First-principles data

m-HfO2, nickel in an interstitial position (Ni_i), spin state with total moment 0 μB for defect charge 0 and 1 μB for defect charge -1
functional: r2SCAN
remark: one charge is never the lowest (negative U); one charge would lose its carrier to a band; such energies were too low in their lab check
vertical defect-to-conduction-band transition energy, initial charge -1: 1.02 eV